wurtzite GaN, complex formed by an oxygen atom occupying a nitrogen lattice site and the hydrogen interstitial (O_{N}–H_{i}), total spin moment of 1 μB in the +1 charge state and 0 μB in the 0 charge state, with a metastable structure in the +1 charge state
functional: r²SCAN + one-dimensional multiphonon theory with HSE06 coupling
remark: one charge is never the lowest (negative U); the pair isn't bound at some charges; other routes probably dominate; such values missed their lab check badly, and real capture can be far faster
direct nonradiative multiphonon electron capture cross section at room temperature, initial charge state +1: 3e-14 cm²